Formula  Case  Functional  Remark  Optical effective mass of the undoped host in the rigid-band approximation at the same electron concentration [m_e]  Unscreened plasmon energy of the undoped host at matched electron density in the rigid-band approximation (RBA) [eV]
Si3Ge (P-4m2) with As on 1.04% of the Si sites (3.8×10²⁰ cm⁻³)  ordered alloy, periodic array of neutral dopants, site beside 2 Si and 2 Ge, at the undoped r2SCAN lattice, site symmetry mm2, no spin-orbit coupling  LAK on r2SCAN geometries  the same calculation in HSE06 missed its lab check; another form is close in energy, and other methods may prefer it  0.440  1.09
heavily selenium-doped 3C-SiC (F-43m) with 1.56% carbon-site substitution (7.6×10²⁰ cm⁻³)  periodically repeated neutral dopants, lattice constants fixed at the undoped r2SCAN values, no SOC  TASK on r2SCAN geometries  the same calculation in HSE06 missed its lab check  0.348  2.45